## tellurium(IV) oxide (TeO2) (#113)
r2SCAN, of the electrons alone, at long wavelengths results
optical anisotropy Δn: 0.421
real part of the refractive index: 2.035
experiment: TeO2 (P41212): refractive index 2.27 (at 633 nm); TeO2 (tellurite, Pbca): size of the birefringence 0.35 (single crystal, at 671 nm)

## K2AgVSe4 (Fddd)
r2SCAN+rVV10 results
frequency of the lowest-lying optical mode: -7 cm^-1
wavenumber of the highest vibrational mode at the Brillouin zone center with TO–LO splitting: 373 cm^-1

## NiP4 (#88)
r²SCAN results
ΔHf: -0.22 eV per atom

## ZnNbO2N (#9)
the learned potential PET-MAD, at its own relaxed structure and not DFT's results
volume after relaxation with a machine learning potential: 11.24 Å3/atom
MLIP formation energy (MLIP-relaxed structures): -1.768 eV per atom
energy relative to competing phases from a machine-learning potential at its own optimized geometries: 84 meV/atom

## Zr5GaSn3 (#193)
PBEsol, Reuss's bound at 300 K results
Reuss lower bound on the bulk modulus at T = 300 K from GGA-PBEsol: 114.7 GPa

## AcAlO3 (#221)
r²SCAN results
CBM effective mass: 0.45 m₀

## NiGeS (#29)
r²SCAN results
ΔHf: -0.41 eV per atom

## trigonal iridium ditelluride
r2SCAN+rVV10 results
total solar absorptance of a smooth, flat surface: 46 %
intermediate principal plasma energy normalized to the largest: 1
mean absorption cross section per unit volume of a small sphere in water at wavelengths from 400 to 700 nm: 14.2 μm² per μm³